DFT results

aqueous conversion of [Ge(OH)5]⁻ (trigonal bipyramidal, singlet) to [GeO(OH)3]⁻ (tetrahedral, singlet), reaction balanced with liquid water by ωB97M-V/SMD//B3LYP-D4 with no outer waters (remark: not checked against measurements) -> standard free energy change ΔG° at 25 °C 12.7 kJ mol⁻¹
initially bare Al(111), after adsorbing 3.6 O per nm², reaction O(g) → O(surface), 0.83 nm² cell by RPBE//r2SCAN+rVV10 (remark: r2SCAN+rVV10 missed its lab check) -> mean energy of reaction for building up this coverage from zero -6.92 eV
amorphous In-Ga-Zn oxide (In:Ga:Zn = 2:2:1), O atom (bonded to 1 In and 2 Ga at 1.84 to 2.27 Å), defect-free, quenched sample 6 by HSE06 on r2SCAN geometries (remark: such values missed their lab check; a learned potential made the glass) -> ¹⁷O quadrupole coupling C_Q (eQV_zz/h) 5.49 MHz
hexagonal ZrB2 (space group P6/mmm, hexagonal), tungsten diffusing interstitially by RPBE on r2SCAN geometries (remark: not checked against measurements) -> energy of the true interstitial relative to the lowest-energy configuration, in which it occupies a host site 0.31 eV